Calculated properties

[r2SCAN+SOC] tetragonal TiIr4Zn2Ga (space group P4/mmm), titanium-site hafnium, substitution level 1/4 (remark: doubtful: it includes the strain energy of another functional's geometry): substitution energy = 0.0 eV
[PBEsol] trigonal InAl5N5As (space group P3m1), indium-site silicon, substitution level 1/4 (remark: doubtful): substitution energy = -3.2 eV